Calculated properties

Crystal & Space group & Functional & Result \\
\hline
CeMoO₆Pa & P3̄1c & r2SCAN+U & effective hole mass parallel to the ab plane 13 m_0; c-axis hole mass mh,c 3.9 m_0 \\
GaLa₃MnSe₇ & P6₃ & r2SCAN+rVV10 & effective hole mass parallel to the ab plane 2.0 m_0; c-axis hole mass mh,c 2.8 m_0 \\
C₆H₅AgN₂O₂S & P2₁/c & r2SCAN+rVV10 & hole effective mass mh* at 8° from [001] 2.5 m_0; hole mass along the b-axis 7.7 m_0; hole effective mass at 8° from the a* axis 8.6 m_0 \\
α-Zn3P2 & P42/nmc & r2SCAN & effective hole mass parallel to the ab plane 0.43 m_0; c-axis hole mass mh,c 0.42 m_0 \\
Na₂Rh₂S₆U & C2/m & r2SCAN & hole mass along the b-axis 9.2 m_0; mh* (4° from a) 20 m_0 \\
NaWO2(PO4) & P21/c & r2SCAN & mh* (6° from a) 7.8 m_0; hole mass along the b-axis 12 m_0; hole effective mass mh* at 6° from the (001) normal 39 m_0 \\
Mn₄O₉P₂ & P2₁/c & r2SCAN+U & hole effective mass along the a axis 2.4 m_0; hole mass along the b-axis 7.9 m_0 \\
C₆H₈FeN₄O₃ & P1̄ & r2SCAN+rVV10 & hole mass mh at 18° off the b-axis 5.3 m_0; hole effective mass at 16° from [11̄1] 8.8 m_0; hole effective mass along [101̄] 28 m_0 \\
AgO₃Pd₂ & P3̄m1 & r2SCAN & effective hole mass parallel to the ab plane 1.2 m_0; c-axis hole mass mh,c 3.1 m_0 \\
C₁₀H₁₆O & P2₁ & r2SCAN+rVV10 & hole effective mass perpendicular to the ab plane 7.1 m_0; hole mass along the b-axis 30 m_0 \\
GeS₃Tl₂ & P1̄ & r2SCAN+rVV10 & mh* (9° from a) 0.50 m_0; hole effective mass at 19° from [101̄] 0.76 m_0; hole effective mass mh* at 9° from the b* axis 3.6 m_0 \\
BiInO₃ & Pnma & r2SCAN & hole effective mass along the a axis 2.5 m_0; hole mass along the b-axis 3.6 m_0; c-axis hole mass mh,c 4.5 m_0 \\
K₂O₈PdS₂ & P1̄ & r2SCAN & mh* (2° from a) 3.1 m_0 \\
C13H13N & P21 & r2SCAN+rVV10 & hole effective mass along [101̄] 5.8 m_0; hole mass along the b-axis 8.1 m_0; hole effective mass at 6° from [101] 8.1 m_0 \\
BaMgO₈Si₂Sr₂ & P3̄m1 & r2SCAN & effective hole mass parallel to the ab plane 8.3 m_0; c-axis hole mass mh,c 1.8 m_0 \\
MnNa₂S₆Sc₂ & C2/m & r2SCAN & hole mass along the b-axis 0.39 m_0; hole effective mass along the a axis 0.68 m_0; hole effective mass perpendicular to the ab plane 17 m_0 \\